Calculated properties

## vanadium(III) bromide, nanosheet
PBE results
net spin moment: 0.5 μ_B/atom